DFT results

| crystal | symmetry | system | method | remark | result |
|---|---|---|---|---|---|
| Ir1 Sb1 Te1 | P213 | (111) biaxial strain, ε_∥ = +2%, ε_⊥ = 0 | DFT-PBEsol | - | directionally averaged hole effective mass (harmonic mean) 0.278 mₑ; strain-induced change in total energy 16.75 meV per atom; mean biaxial stress (tension positive) 5.863 GPa |
| Ba2 Br1 I1 N6 | Pm | - | vdW-DF2 | doubtful | directionally averaged hole effective mass (harmonic mean) 1.186 mₑ |
| ZnWO4 | P2/c | on the lattice of MnWO4 | DFT-r2SCAN | doubtful | directionally averaged hole effective mass (harmonic mean) 1.709 mₑ |
| Ag1 S1 Se1 Y1 | P21 | under an applied pressure of 6 GPa | DFT-r2SCAN | - | directionally averaged hole effective mass (harmonic mean) 0.499 mₑ |
| Mg2CuInS4 | I-42m | - | optB88-vdW | doubtful | directionally averaged hole effective mass (harmonic mean) 0.665 mₑ |
| C1 S14 | R-3m | (0001) plane strained biaxially by +3% | DFT-r2SCAN | - | directionally averaged hole effective mass (harmonic mean) 3.109 mₑ |
| Br4 Cs1 F2 K1 V1 | I-4m2 | with the lattice vectors of CsRbVF2Br4 | DFT-HSE06 | doubtful | directionally averaged hole effective mass (harmonic mean) 1.391 mₑ |
| CO2-III | Cmce | at 2 GPa | rVV10 | doubtful: two programs disagree under rVV10 | directionally averaged hole effective mass (harmonic mean) 2.545 mₑ |
| As1 K2 Li1 | Cmcm | - | WC | - | directionally averaged hole effective mass (harmonic mean) 2.081 mₑ |
| orthorhombic YAlO3 | - | - | LMBJ | doubtful | directionally averaged hole effective mass (harmonic mean) 1.287 mₑ |
| ordered CdTe0.75Se0.25 | P-43m | (001) plane strained biaxially by +0.8% | DFT-PBEsol | - | directionally averaged hole effective mass (harmonic mean) 0.135 mₑ; strain-induced change in total energy 0.468 meV per atom; mean biaxial stress (tension positive) 0.329 GPa |
| Ca2HfTiO6 | I4/m | - | GLLB-SC | doubtful | directionally averaged hole effective mass (harmonic mean) 2.352 mₑ |
| C14H14I6Sn | Cc | under an applied pressure of 3 GPa | r²SCAN+rVV10 | - | directionally averaged hole effective mass (harmonic mean) 0.913 mₑ |
| Al2 S1 Se2 | Immm | - | SCAN | - | directionally averaged hole effective mass (harmonic mean) 0.502 mₑ |
| Au1 Na3 S2 | R32 | - | SG4 | - | directionally averaged hole effective mass (harmonic mean) 1.617 mₑ |
| ordered Cs0.2Na0.8Cl | Immm | - | r²SCAN+rVV10 | doubtful | directionally averaged hole effective mass (harmonic mean) 1.111 mₑ |
| N1 Sc1 | P42/mnm | - | mTASK | - | directionally averaged hole effective mass (harmonic mean) 1.905 mₑ |
| Hg3 Mg2 Se4 Te1 | Imm2 | - | DFT-r2SCAN | doubtful: the gap is so narrow that the bands may be inverted | directionally averaged hole effective mass (harmonic mean) 0.142 mₑ |
| Tl5Br4I | C2/m | +3% biaxial strain in the (001) plane, other dimensions held | DFT-PBEsol | doubtful | directionally averaged hole effective mass (harmonic mean) 0.404 mₑ |
| C4Cl6 | C2/m | at 6 GPa | rVV10 | - | directionally averaged hole effective mass (harmonic mean) 1.058 mₑ |
| Ba1 Cd1 P2 Sr1 | Cmc21 | with the lattice vectors of BaSrZnP2 | DFT-PBEsol | - | directionally averaged hole effective mass (harmonic mean) 0.330 mₑ |
| Ag1 F6 Ru1 | R-3 | uniaxial [0001] strain of +1.2% | DFT-HSE06 | doubtful | directionally averaged hole effective mass (harmonic mean) 2.080 mₑ |
| CsTiSe2 | C2/c | - | DFT-HSE06 | doubtful | directionally averaged hole effective mass (harmonic mean) 3.860 mₑ |
| Na2ZnBr4 | Cmmm | +1% biaxial strain in the (001) plane | MGGAC | doubtful | directionally averaged hole effective mass (harmonic mean) 1.327 mₑ |
| Br5 Cs1 Sn2 | I4/mcm | uniaxial [110] strain of -3% | DFT-PBEsol | doubtful | directionally averaged hole effective mass (harmonic mean) 1.594 mₑ |
| C1 N4 Si2 | Aea2 | uniaxial [010] strain of -0.5% | r²SCAN+rVV10 | doubtful | directionally averaged hole effective mass (harmonic mean) 2.111 mₑ |
| Cd4 Hg1 S6 Zn1 | P1 | - | DFT-r2SCAN | - | directionally averaged hole effective mass (harmonic mean) 0.335 mₑ |
| SnGeSi4N8 | I-4 | - | rSCAN | - | directionally averaged hole effective mass (harmonic mean) 1.535 mₑ |
| alpha-GeSe | Pnma | uniaxial [010] strain of +0.75% | DFT-r2SCAN | doubtful | directionally averaged hole effective mass (harmonic mean) 1.251 mₑ |
| Bi1 Ge1 Sc1 Te4 | - | free-standing 2D crystal, in-plane strain: +1.5%, biaxial | DFT-PBEsol | - | directionally averaged hole effective mass (harmonic mean) 0.516 mₑ; strain-induced change in total energy 2.905 meV per atom; average in-plane stress (tensile positive) 1.481 N/m |
| KRb5Cu2Br4 | C2/m | - | DFT-PBEsol | doubtful | directionally averaged hole effective mass (harmonic mean) 1.817 mₑ |
| Ag1 F5 Mg2 | Cmcm | - | r²SCAN+D3(BJ) | doubtful | directionally averaged hole effective mass (harmonic mean) 3.901 mₑ |